Computed values

| Compound | Theory | Remark | Result |
|---|---|---|---|
| P-6m2 MoP(10-10) on Pmn21 Cu2CdSiS4(110) | r²SCAN+rVV10 with HSE06 band edges | this method failed a lab check: a barrier's change between two metals on one substrate | Ec − EF at the interface 1.30 eV; EF − Ev at the interface 1.05 eV |
| Fm-3m Ir2P(110) on P4mm PbTiO3(100), fit 2 | r²SCAN+rVV10 with HSE06 band edges | this method failed a lab check: a barrier's change between two metals on one substrate | Ec − EF at the interface 0.722 eV; EF − Ev at the interface 2.14 eV |
| CaF2 (111) with an Ag (001) overlayer | r²SCAN+rVV10 with HSE06 band edges | - | Ec − EF at the interface 3.68 eV |
| HoS (100)/MgO (100) | r²SCAN+rVV10 with HSE06 band edges | this method failed a lab check: a barrier's change between two metals on one substrate; 4f levels left out | Ec − EF at the interface 1.77 eV; EF − Ev at the interface 4.92 eV |
| 1L-Sb2Te3 on a CoSi2 (110) electrode | r²SCAN+rVV10 with HSE06 band edges | the sheet didn't stay whole; this method failed a lab check: a barrier's change between two contacts, against spectra | Ec − EF at the interface -0.0446 eV; EF − Ev at the interface 0.779 eV |
| P4/mmm FePt(101) on C2/c Nb2O5(100) | r²SCAN+rVV10 with HSE06 band edges | this method failed a lab check: a barrier's change between two metals on one substrate | Ec − EF at the interface 0.478 eV; EF − Ev at the interface 3.63 eV |
| Sn-ended CaSnO3 (010) with a Ru (0001) overlayer | r²SCAN+rVV10 with HSE06 band edges | - | Ec − EF at the interface 1.48 eV |
| P63/mmc Mo2GaC(0001) on Pnma Cs2S(100) | r²SCAN+rVV10 with HSE06 band edges | this method failed a lab check: a barrier's change between two metals on one substrate | Ec − EF at the interface 2.71 eV; EF − Ev at the interface 0.506 eV |
| NiSb (10-10)/cubic LaAlO3 (110) | r²SCAN+rVV10 with HSE06 band edges | this method failed a lab check: a barrier's change between two metals on one substrate | Ec − EF at the interface 2.04 eV; EF − Ev at the interface 2.83 eV |
| Nb2O5 (110) with a Cr (110) overlayer | r²SCAN+rVV10 with HSE06 band edges | - | Ec − EF at the interface 0.321 eV |
| ThTe (100)/Y3Al5O12 (100) | r²SCAN+rVV10 with HSE06 band edges | this method failed a lab check: a barrier's change between two metals on one substrate | Ec − EF at the interface 1.09 eV; EF − Ev at the interface 5.16 eV |
| CoPt (001)/Rb2PtC2 (10-10) | r²SCAN+rVV10 with HSE06 band edges | this method failed a lab check: a barrier's change between two metals on one substrate | Ec − EF at the interface 1.44 eV; EF − Ev at the interface 0.0461 eV |
| Au (111)/GdAlO3 (100), fit 3 | r²SCAN+rVV10 with HSE06 band edges | this method failed a lab check: a barrier's change between two metals on one substrate; 4f levels left out | Ec − EF at the interface 3.45 eV; EF − Ev at the interface 3.38 eV |
| Fe2B (101)/SiO2 (100) [P41212], fit 2 | r²SCAN+rVV10 with HSE06 band edges | this method failed a lab check: a barrier's change between two metals on one substrate | Ec − EF at the interface 3.44 eV; EF − Ev at the interface 4.12 eV |
| P63/mmc Co(10-10) on P4mm BaTiO3(100) | r²SCAN+rVV10 with HSE06 band edges | this method failed a lab check: a barrier's change between two metals on one substrate | Ec − EF at the interface 0.277 eV; EF − Ev at the interface 3.01 eV |
| RuO2 (110)/AgCl (100) | r²SCAN+rVV10 with HSE06 band edges | this method failed a lab check: a barrier's change between two metals on one substrate | Ec − EF at the interface 1.24 eV; EF − Ev at the interface 1.12 eV |
| Ag (111)/Te (10-10) | r²SCAN+rVV10 with HSE06 band edges | this method failed a lab check: a barrier's change between two metals on one substrate | Ec − EF at the interface 0.129 eV; EF − Ev at the interface 0.282 eV |
| MoB2 (10-11)/GaSb (110) | r²SCAN+rVV10 with HSE06 band edges | this method failed a lab check: a barrier's change between two metals on one substrate | Ec − EF at the interface 0.247 eV; EF − Ev at the interface 0.368 eV |
| HfSi/InAs (001) metal-semiconductor junction | r²SCAN with HSE06 band edges | this method failed a lab check: a barrier's change between two contacts on one III–V crystal; this method failed a lab check: a barrier's change between two nitrides or other such compounds on Si or Ge | Ec − EF at the interface -0.398 eV; EF − Ev at the interface 0.647 eV |
| BeAl2O4 (100) with a CuAu (101) overlayer | r²SCAN+rVV10 with HSE06 band edges | - | Ec − EF at the interface 5.46 eV |
| 1L-GeSe on a Bi (01-12) electrode | r²SCAN+rVV10 with HSE06 band edges | this method failed a lab check: a barrier's change between two contacts, against spectra | Ec − EF at the interface 1.02 eV; EF − Ev at the interface 0.850 eV |
| LiPb (11-20)/SrIn2P2 (0001) | r²SCAN+rVV10 with HSE06 band edges | this method failed a lab check: a barrier's change between two metals on one substrate | Ec − EF at the interface 0.860 eV; EF − Ev at the interface 0.142 eV |
| Hf5Ge3 (10-10)/WO3 (001) | r²SCAN+rVV10 with HSE06 band edges | this method failed a lab check: a barrier's change between two metals on one substrate | Ec − EF at the interface -0.930 eV; EF − Ev at the interface 2.59 eV |
| Gd on ZnS(110) | r²SCAN with HSE06 band edges | this method failed a lab check: a barrier's change between two contacts on one III–V crystal; this method failed a lab check: a barrier's change between two nitrides or other such compounds on Si or Ge; 4f levels left out | Ec − EF at the interface 0.652 eV; EF − Ev at the interface 2.71 eV |
| MnAs (10-10)/SiC2N4 (110) | r²SCAN+rVV10 with HSE06 band edges | this method failed a lab check: a barrier's change between two metals on one substrate | Ec − EF at the interface 3.24 eV; EF − Ev at the interface 2.33 eV |
| 1L-MoSe2 on a W (110) electrode | r²SCAN+rVV10 with HSE06 band edges | this method failed a lab check: a barrier's change between two contacts, against spectra | Ec − EF at the interface 0.802 eV; EF − Ev at the interface 1.00 eV |
| monolayer WSe2 on NiTe2 | r²SCAN+rVV10 with HSE06 band edges | this method failed a lab check: a barrier's change between two contacts, against spectra | Ec − EF at the interface 1.06 eV; EF − Ev at the interface 0.685 eV |
| Cmcm Hf3AlN(010) on Fm-3m RbBr(100) | r²SCAN+rVV10 with HSE06 band edges | this method failed a lab check: a barrier's change between two metals on one substrate | Ec − EF at the interface 0.767 eV; EF − Ev at the interface 4.59 eV |
| 1L-MoSSe (S side down) on a W (100) electrode | r²SCAN+rVV10 with HSE06 band edges | the sheet didn't stay whole; this method failed a lab check: a barrier's change between two contacts, against spectra | Ec − EF at the interface 0.756 eV; EF − Ev at the interface 1.19 eV |
| ZrSi on BeTe(001) | r²SCAN with HSE06 band edges | this method failed a lab check: a barrier's change between two contacts on one III–V crystal; this method failed a lab check: a barrier's change between two nitrides or other such compounds on Si or Ge | Ec − EF at the interface 1.55 eV; EF − Ev at the interface 0.854 eV |
| cubic NbN (100)/Cs2ZrCl6 (100) | r²SCAN+rVV10 with HSE06 band edges | this method failed a lab check: a barrier's change between two metals on one substrate | Ec − EF at the interface 0.489 eV; EF − Ev at the interface 4.43 eV |
| TiO2-ended SrTiO3 (001) with a Ru (0001) overlayer | r²SCAN+rVV10 with HSE06 band edges | - | Ec − EF at the interface 0.352 eV |